Computed values

1. Mg2FeRh4Ge (P4/mmm), neutral Fe_{Mg} defect (site 2 of 2), 32-atom cell, chemical potentials of the pure elements: r²SCAN+rVV10 defect formation enthalpy ΔHf 0.59 eV
2. Cd6ZnSe3Te4 (P1), neutral Cd vacancy (site 3 of 6), 28-atom cell, from the pure elements: DFT-HSE06 (remark: doubtful: it includes the strain energy of another functional's geometry) defect formation enthalpy ΔHf 4.00 eV
3. Ba3NbCr2O9 (P-3m1), neutral V_{Ba} defect (site 2 of 2), 30-atom cell, chemical potentials of the pure elements: DFT-PBEsol defect formation enthalpy ΔHf 6.66 eV
4. Ba4ScNb3O12 (Im-3m), neutral O vacancy (next to 1 Nb and 1 Sc), 40-atom cell, from the pure elements: DFT-r2SCAN defect formation enthalpy ΔHf 6.77 eV
5. CsPbI3 (Cmcm), neutral V_{Cs} defect, 30-atom cell, chemical potentials of the pure elements: DFT-HSE06 (remark: doubtful: it includes the strain energy of another functional's geometry) defect formation enthalpy ΔHf 4.40 eV
6. PdNb2S6 (C2/m), neutral Pd_{i} defect, 27-atom cell, chemical potentials of the pure elements: rVV10 defect formation enthalpy ΔHf 0.05 eV
7. K2YSbS4 (P2/m), neutral V_{S} defect (next to 2 Sb and 1 Y), 32-atom cell, chemical potentials of the pure elements: DFT-HSE06 (remark: doubtful: it includes the strain energy of another functional's geometry) defect formation enthalpy ΔHf 2.68 eV
8. Cs2Cu3SnF12 (R-3m), neutral V_{Cu} defect, 36-atom cell, chemical potentials of the pure elements: DFT-r2SCAN (remark: not the ground state; doubtful) defect formation enthalpy ΔHf 4.17 eV
9. Sc4In2AlN7 (Imm2), neutral Al-on-In antisite (site 1 of 2), 28-atom cell, from the pure elements: DFT (LDA) (remark: doubtful: it includes the strain energy of another functional's geometry) defect formation enthalpy ΔHf -2.50 eV
10. Nb3Rh (P4/mmm), neutral Nb-on-Rh antisite, 32-atom cell, Nb-rich: DFT-PBEsol defect formation enthalpy ΔHf -0.47 eV
11. InGaMgO4 (R3m), neutral Mg_{Ga} defect, 28-atom cell, chemical potentials of the pure elements: DFT-PBEsol defect formation enthalpy ΔHf 0.40 eV
12. Nb5Ga2Sb (I4/mcm), neutral Sb vacancy, 32-atom cell, from the pure elements: DFT-PBEsol defect formation enthalpy ΔHf 5.01 eV